Calculated properties

Crystal, Symmetry, Theory, Result
TiMoSe4, C2/m, MS1, density of states within about 0.4 eV of the Fermi level 0.533 states/eV per atom
monoclinic Ga4Al3In3P4Sb6, Cm, PET-OMat-S (machine-learned potential), formation energy -0.20 eV/atom